[vdW-DF2] Mg5Sc3 [I4/mmm]: computed bandgap = 0.00 eV
[DD-RSH-CAM+SOC] InBr₂I [P6₃/mmc, #194]: computed bandgap = 2.58 eV
[SOGGA11] PtMn₂Mo [C2/m, #12]: computed bandgap = 0.00 eV
[HSE06] α-Mg₂C₃, under +4.5% shear between [001] and [010]: computed bandgap = 2.47 eV
[HSE06] TiAg₂BaF₈ [P2/m, #10], ε_biax = -0.75% in the (100) plane: computed bandgap = 3.65 eV
[LDA+SOC] FrBr₂ [C2/m, #12]: computed bandgap = 1.90 eV
[optB86b-vdW] Pd₂Mo [I4/mmm, #139]: computed bandgap = 0.00 eV
[HSEsol] Bi₄Mg₅Ca [P3̄m1, #164]: computed bandgap = 0.50 eV
[HSE06] InGaAl2N4 [R-3m], -1% biaxial strain in the (0001) plane: computed bandgap = 3.53 eV
[r²SCAN+rVV10] AlCu₂BSe₄ [I4̄, #82], +3% [001] uniaxial strain: computed bandgap = 1.75 eV
[rMS-RPBEl] MgRh2Si [Fm-3m]: computed bandgap = 0.00 eV
[DD-RSH-CAM] NaAgTiF6 [P312]: computed bandgap = 8.60 eV